Simulation summary

ordered MoS1.5Te0.5 [P2/m, monoclinic], neutral native S interstitial, 24-atom supercell, referenced to the pure elements
functional: rVV10
remark: doubtful: the cell, or its vacuum, may be too small for this result
defect formation enthalpy ΔHf: 1.13 eV

SnHgSe2 [R3m]
functional: BEEF-vdW
average volume per atom: 35.0 A^3/atom

Sr5Cu3 [Fmmm, orthorhombic], Pd incorporated on the Cu sublattice (8-fold site), site fraction 1/12
functional: PET-OMat-S (machine-learned potential)
substitutional energy: -1.28 eV

RbO4Br [Pnma], neutral Br vacancy, 48-atom cell
functional: HSE06
remark: doubtful: the result may have an error that comes from the set-up or the analysis
mean outward relaxation of the nearest neighbours around the defect: -0.522 Å

W2S2TeSe [Imm2, orthorhombic]
functional: r²SCAN+D3(BJ)
mass density: 8.641 g cm⁻³
avg. NN distance rNN: 2.501 Å
lattice constant a: 3.282 Å
b-axis length: 26.36 Å
c lattice constant: 5.672 Å
average nearest-neighbor distance around Se (CN = 3): 2.514 Å

TiTaAl2C4(010) [C2/m, monoclinic], thickness t = 4.6 Å
functional: r²SCAN
density of states N(E) averaged over approximately EF ± 0.2 eV: 0.474 states/eV per atom

Mg2Rh [Cmcm]
functional: HSE06
calculated Eg: 0.00 eV

RuPdAs [F-43m, cubic], Ge incorporated on the As sublattice, site fraction 1/16
functional: OFR2
remark: doubtful: it includes the strain energy of another functional's geometry
substitutional energy: 0.05 eV